bare TiN(100), surface Ti atom (bonded to 5 N, and to Si of the adsorbate; level with the adsorbate-free surface's top heavy atom) beside the adsorbed product of the step SiMe2(NMe2)2 → SiMe2(NMe2)* + NMe2*, coverage 0.86 per nm²; r²SCAN ΔSCF on r²SCAN+rVV10 geometries (remark: its lab check passed, but had no case like this; its calibration, in a metal, may not carry over; the product may have lower forms); BE(Ti 2p3/2) relative to the Fermi edge with single-line experimental calibration: 454.78 eV
bare C54-TiSi2(001), surface Ti atom (bonded to 7 Si, and to Ga and C of the adsorbate; level with the adsorbate-free surface's top heavy atom) beside reacted GaMe3 (split into C2H6Ga (on Si and Ti) and CH3 (on Si and Ti)), coverage 0.64 per nm²; PBEsol ΔSCF on r²SCAN+rVV10 geometries (remark: its lab check passed, but had no case like this; the thin slab distorts; the surface is metastable, as it has a lower form; its calibration, in a metal, may not carry over; other products may be lower); BE(Ti 2p3/2) relative to the Fermi edge with single-line experimental calibration: 453.94 eV